RPBE//rev-vdW-DF2 run on decomposition of adsorbed Al(C2H5)Cl to adsorbed AlCl and adsorbed C2H5 on Al-terminated θ-CuAl2(001) finished: activation barrier from the adsorbed reactant = 0.61 eV